Simulation summary

formula; system; method; remark; transition level above valence band of 4H-SiC (0/-2) [eV]
substitutional Si at the C site near the interface between SiO2 and the polar faces of 4H-SiC; 4H-SiC(000-1) C face against SiO2, interface 2, 0.4 Å into the 4H-SiC, 4 Si nearest neighbours; HISS; "one site in one model; one charge is only metastable; includes a wider rearrangement of the stack; not converged with the cell's size; the same calculation in HSE06 missed its lab check"; 4.27